Q: What does transition-state theory on RPBE with r2SCAN+rVV10's prefactor give for a single Mn adatom at a triangular-microfacet step edge (B step) on the (111) face of Au (remark: the same calculation in r2SCAN+rVV10 missed its lab check on barriers; the adatom is metastable, as it's lower once it enters or rearranges the surface)?
A: The single-path hop rate of a step-attached adatom along the step foot at 25 °C is 4.3e+08 s⁻¹, the single-path hop rate of a step-attached adatom along the step foot at 100 °C is 2.4e+09 s⁻¹, the single-path hop rate of a step-attached adatom along the step foot at 250 °C is 1.7e+10 s⁻¹ and the single-path hop rate of a step-attached adatom along the step foot at 400 °C is 5e+10 s⁻¹.

Task: estimate the transition-state theory on r2SCAN+rVV10 result for a single Zn adatom at an A step (with a square microfacet) of Re(0001) (remark: this method missed its lab check on barriers).
Answer: single-path hop rate of a step-attached adatom along the step foot at 25 °C 7000 s⁻¹, single-path hop rate of a step-attached adatom along the step foot at 100 °C 430000 s⁻¹, single-path hop rate of a step-attached adatom along the step foot at 250 °C 4.8e+07 s⁻¹ and single-path hop rate of a step-attached adatom along the step foot at 400 °C 6.5e+08 s⁻¹

Q: What does transition-state theory on RPBE with PBEsol's prefactor give for a single Ru adatom at a close-packed step of Pd(100) (remark: the same calculation in r2SCAN+rVV10 missed its lab check on barriers; the adatom is metastable, as it's lower once it enters or rearranges the surface; the slab's magnetism may be an artefact)?
A: The single-path hop rate of a step-attached adatom along the step foot at 25 °C is 95 s⁻¹, the single-path hop rate of a step-attached adatom along the step foot at 100 °C is 13000 s⁻¹, the single-path hop rate of a step-attached adatom along the step foot at 250 °C is 3.7e+06 s⁻¹ and the single-path hop rate of a step-attached adatom along the step foot at 400 °C is 8.3e+07 s⁻¹.

Q: What does transition-state theory on PBEsol with r2SCAN+rVV10's prefactor give for a single Pt adatom at a close-packed step of Ir(100) (remark: the same calculation in r2SCAN+rVV10 missed its lab check on barriers)?
A: The single-path hop rate of a step-attached adatom along the step foot at 25 °C is 0.064 s⁻¹, the single-path hop rate of a step-attached adatom along the step foot at 100 °C is 37 s⁻¹, the single-path hop rate of a step-attached adatom along the step foot at 250 °C is 52000 s⁻¹ and the single-path hop rate of a step-attached adatom along the step foot at 400 °C is 2.9e+06 s⁻¹.

Task: estimate the transition-state theory on RPBE with r2SCAN+rVV10's prefactor result for one Ni adatom at the A step of Os(0001), the step with a square microfacet (remark: the same calculation in r2SCAN+rVV10 missed its lab check on barriers).
Answer: single-path hop rate of a step-attached adatom along the step foot at 25 °C 0.042 s⁻¹, single-path hop rate of a step-attached adatom along the step foot at 100 °C 32 s⁻¹, single-path hop rate of a step-attached adatom along the step foot at 250 °C 63000 s⁻¹ and single-path hop rate of a step-attached adatom along the step foot at 400 °C 4.2e+06 s⁻¹

Q: What does transition-state theory on RPBE with PBEsol's prefactor give for a single Ag adatom at a triangular-microfacet step edge (B step) on the (0001) face of Ru (remark: the same calculation in r2SCAN+rVV10 missed its lab check on barriers)?
A: The single-path hop rate of a step-attached adatom along the step foot at 25 °C is 6.7e+06 s⁻¹, the single-path hop rate of a step-attached adatom along the step foot at 100 °C is 8.1e+07 s⁻¹, the single-path hop rate of a step-attached adatom along the step foot at 250 °C is 1.4e+09 s⁻¹ and the single-path hop rate of a step-attached adatom along the step foot at 400 °C is 6.8e+09 s⁻¹.

Task: estimate the transition-state theory on RPBE with PBEsol's prefactor result for a single Ni adatom at a close-packed step of Ta(110) (remark: the same calculation in r2SCAN+rVV10 missed its lab check on barriers).
Answer: single-path hop rate of a step-attached adatom along the step foot at 25 °C 55000 s⁻¹, single-path hop rate of a step-attached adatom along the step foot at 100 °C 1.9e+06 s⁻¹, single-path hop rate of a step-attached adatom along the step foot at 250 °C 1.1e+08 s⁻¹ and single-path hop rate of a step-attached adatom along the step foot at 400 °C 1.1e+09 s⁻¹

Task: estimate the transition-state theory on RPBE with r2SCAN+rVV10's prefactor result for a single W adatom at a close-packed step of Pt(100) (remark: the same calculation in r2SCAN+rVV10 missed its lab check on barriers; the adatom is metastable, as it's lower once it enters or rearranges the surface; the prefactor is assumed, and may be tenfold off).
Answer: single-path hop rate of a step-attached adatom along the step foot at 25 °C 9.3e-07 s⁻¹, single-path hop rate of a step-attached adatom along the step foot at 100 °C 0.0050 s⁻¹, single-path hop rate of a step-attached adatom along the step foot at 250 °C 90 s⁻¹ and single-path hop rate of a step-attached adatom along the step foot at 400 °C 20000 s⁻¹